Simulation summary

compound  symmetry  system  method  calculated VBM–CBM gap [eV]
BaZrSi2O7  Imma  -  DFT (PBEsol)  2.12
CdSn3O4  -  sheet, +2% uniaxial strain in its plane, at right angles to a shortest lattice vector  HSE06@PBE  2.66